Calculated properties

t-Hf₀.₂₅Zr₀.₇₅O₂:Ba (P42/nmc) with 6.25% Ba on the cation sublattice and 3.12% charge-compensating V_O on the O sublattice, stress-free, one quasi-random Zr23Hf7Ba2O62 cell | r²SCAN (remark: not checked against measurements; the tetragonal cell is distorted, and is tetragonal only on average) | mean electronic dielectric constant 4.91
polar orthorhombic (Pca21) ZrO2 with Cr on 12.5% of the cation sites and compensating vacancies on 3.12% of the O sites, stress-free, one quasi-random Zr28Cr4O62 cell | GGA-PBEsol (remark: not checked against measurements) | mean electronic dielectric constant 5.76
m-HfO₂ (P21/c), clamped to the polar phase's (101) plane at -1% biaxial strain, in its own lowest orientation | r²SCAN (remark: not checked against measurements; the monoclinic phase is strongly distorted) | mean electronic dielectric constant 4.51
monoclinic ZrO₂ (P21/c) alloyed with La and Ta at 6.25% and 6.25% of the metal sites, respectively, stress-free, one quasi-random Zr28La2Ta2O64 cell | GGA-PBEsol (remark: not checked against measurements) | mean electronic dielectric constant 5.33
monoclinic Hf₀.₅Zr₀.₅O₂ of space group P21/c doped with Al (12.5% of cation sites) and Ti (6.25% of cation sites), compensated by vacancies on 3.12% of O sites, stress-free, one quasi-random Hf13Zr13Al4Ti2O62 cell | GGA-PBEsol (remark: not checked against measurements) | mean electronic dielectric constant 5.00
polar orthorhombic (Pca21) Hf0.5Zr0.5O2 with La on 6.25% of the cation sites, Si on 3.12% of the cation sites and compensating vacancies on 1.56% of the O sites, stress-free, one quasi-random Zr15Hf14La2SiO63 cell | GGA-PBEsol (remark: not checked against measurements) | mean electronic dielectric constant 5.20
monoclinic ZrO₂ of space group P21/c doped with Al (6.25% of cation sites) and Sc (6.25% of cation sites), compensated by vacancies on 3.12% of O sites, stress-free, one quasi-random Zr28Al2Sc2O62 cell | DFT-LDA (remark: not checked against measurements) | mean electronic dielectric constant 5.11
polar orthorhombic (Pca21) HfO2 with Ca on 9.38% of the cation sites and compensating vacancies on 4.69% of the O sites, stress-free, one quasi-random Hf29Ca3O61 cell | HSE (remark: not checked against measurements; the polar phase is strongly distorted; a more distorted form of the stress-free polar phase is lower) | mean electronic dielectric constant 4.24
HfO₂ in the tetragonal P42/nmc phase with 6.25% lanthanum and 3.12% molybdenum substitution on the cation sublattice, stress-free, one quasi-random Hf29La2MoO64 cell | DFT-LDA (remark: not checked against measurements; the tetragonal cell is distorted, and is tetragonal only on average) | mean electronic dielectric constant 5.34
Al- and Ta-codoped o-ZrO₂ (Pca2₁), Al at 6.25% and Ta at 6.25% of the cation sublattice, stress-free, one quasi-random Zr28Al2Ta2O64 cell | r²SCAN (remark: not checked against measurements) | mean electronic dielectric constant 4.97
Pb-doped m-Hf₀.₅Zr₀.₅O₂ (P21/c), 9.38 cat% Pb, with 4.69% compensating O vacancies, stress-free, one quasi-random Zr15Hf14Pb3O61 cell | DFT-LDA (remark: not checked against measurements) | mean electronic dielectric constant 5.32
tetragonal (P42/nmc) HfO2 with Sc on 6.25% of the cation sites and compensating vacancies on 1.56% of the O sites, clamped to the polar phase's (001) plane at 0% biaxial strain, in its own lowest orientation, one quasi-random Hf30Sc2O63 cell | r2SCAN+rVV10 (remark: not checked against measurements; the tetragonal cell is distorted, and is tetragonal only on average) | mean electronic dielectric constant 4.68
ZrO₂ in the tetragonal P42/nmc phase with 9.38% yttrium and 9.38% vanadium substitution on the cation sublattice, stress-free, one quasi-random Zr26Y3V3O64 cell | DFT-LDA (remark: not checked against measurements) | mean electronic dielectric constant 5.67
Lu- and Nb-codoped o-HfO₂ (Pca2₁), Lu at 6.25% and Nb at 6.25% of the cation sublattice, stress-free, one quasi-random Hf28Lu2Nb2O64 cell | HSE (remark: not checked against measurements) | mean electronic dielectric constant 4.48
C-doped monoclinic Hf₀.₅Zr₀.₅O₂ (P21/c) with 12.5% of cation sites substituted, stress-free, one quasi-random Hf14Zr14C4O64 cell | HSE (remark: not checked against measurements) | mean electronic dielectric constant 4.07
polar orthorhombic (space group No. 29) ZrO₂ co-substituted with Al (6.25% of cation sites) and Y (6.25% of cation sites) plus compensating O-site vacancies (3.12% of O sites), stress-free, one quasi-random Zr28Al2Y2O62 cell | DFT-LDA (remark: not checked against measurements; a more distorted form of the stress-free polar phase is lower) | mean electronic dielectric constant 5.26